{"formula": "a single Ru adatom on Cu(111) with Si in a quarter of its top layer", "xc": "RPBE", "remark": "the same calculation in r2SCAN+rVV10 missed its lab check on metal adatoms; a lower site may have been missed; functionals disagree on its spin; the added element's arrangement is assumed", "energy of adsorption from the free atom (negative for stable adsorption) [eV]": -3.832}